Computed values

CuGaCl₄ in #82 was studied in HSE06, where its mean electron mass equals 0.53 m_e.
Ta₂CrSi₂C₅ in #156 was studied in PET-OMat-S (machine-learned potential), where its bulk modulus equals 187 GPa.